| formula | system | theory | remark | distance covered in the barrier-crossing hop [angstrom] | largest net atomic displacement in the glass network on barrier crossing [angstrom] | barrier height of that single hop above the higher of its two minima, at coarser numerical settings [eV] | single-hop migration barrier from the deeper site (coarser settings) [eV] |
|---|---|---|---|---|---|---|---|
| a-SiOₓ (x = 1.5, Si44O66 model) | one N2 molecule, at one cell's bottleneck, in a ring of 7 Si and 7 O atoms, centred 2.27 Å from the nearest atom of the undisturbed glass, closest contact N to O 2.54 Å | r2SCAN+rVV10 | the glass is a bond-switching model; the top is approximate, as no saddle converged | 6.1 | 0.2 | 0.85 | 1.06 |
| borosilicate glass with an atomic ratio B:Si = 4:15 (modeled as Si30B8O72) | one H2O molecule, at one cell's bottleneck, in a ring of 6 Si, 4 B and 10 O atoms, centred 1.55 Å from the nearest atom of the undisturbed glass, closest contact H to O 1.86 Å | r2SCAN+rVV10 | the glass is a bond-switching model; a lower path may be missing | 2.6 | 1.0 | 0.03 | 0.82 |
| a-As2Se3 | one H2O molecule, at the bottleneck in one periodic cell, closest contact 2.28 Å between H of the gas and Se of the glass, opening centred 2.18 Å from the nearest atom of the undisturbed structure | r2SCAN+rVV10 | a learned potential made the glass | 2.8 | 1.0 | 0.09 | 0.24 |
| a-GeO2 | one He atom, at one cell's bottleneck, in a ring of 8 Ge and 8 O atoms, centred 1.98 Å from the nearest atom of the undisturbed glass, closest contact He to O 2.28 Å | r2SCAN+rVV10 | a learned potential made the glass | 5.1 | 0.1 | 0.31 | 0.46 |
| a-MgAl2O4 | one H2 molecule, at one cell's bottleneck, in a ring of 2 Al, 2 Mg and 4 O atoms, centred 1.18 Å from the nearest atom of the undisturbed glass, closest contact H to Mg 1.86 Å | r2SCAN+rVV10 | a learned potential made the glass; bonds of the glass change | 3.7 | 1.2 | 1.01 | 1.41 |
| borophosphosilicate glass with three B and two P to 14 Si (modelled as Si28B6P4O75) | one NO molecule, at one cell's bottleneck, in a ring of 7 Si, 1 B, 1 P and 9 O atoms, centred 2.21 Å from the nearest atom of the undisturbed glass, closest contact N to B 2.52 Å | r2SCAN+rVV10 | the glass is a bond-switching model; the search can miss sites where the gas takes an electron or reacts | 3.1 | 0.4 | 0.01 | 0.67 |
| a-ZrSiO4 | one Ne atom, at one cell's bottleneck, in a ring of 5 Zr and 5 O atoms, centred 1.6 Å from the nearest atom of the undisturbed glass, closest contact Ne to O 2.31 Å | r2SCAN+rVV10 | a learned potential made the glass; bonds of the glass change | 3.1 | 0.2 | 0.56 | 0.57 |
| a-Nb2O5 | one Kr atom, at one cell's bottleneck, in a ring of 5 Nb and 5 O atoms, centred 1.97 Å from the nearest atom of the undisturbed glass, closest contact Kr to O 2.53 Å | r2SCAN+rVV10 | a learned potential made the glass; bonds of the glass change; one of the path's saddles is unconfirmed, so the barrier may be too low | 4.2 | 1.4 | 1.23 | 2.14 |